Computed values

Within r²SCAN+U+rVV10, YVI5 (P2/c) is found to have a V/N of 38 Å³/atom.